Simulation summary

* SiC [P6_3mc], interstitial copper at a double Shockley-type stacking fault on (0001), (6,2) in Zhdanov notation,, 4H stacking, Zhdanov indices ordered towards the Si face, total charge +1 e: PBEsol on rescaled r²SCAN geometries (VASP) (remark: not checked against measurements; uncertain by about 0.01 eV from the potential step across the fault) segregation energy (on the lowest site in or beside the fault, negative if bound, from the side of the polar fault on which the guest's energy is lower) 0.006 eV
* Ru [P6_3/mmc], Ru-site Ni at the energy barrier top for 1/3[1-100] shear on (0001): RPBE on r²SCAN geometries (remark: not checked against measurements; the reference site may not be converged) segregation energy (on the site nearest the fault plane, negative if bound) -0.325 eV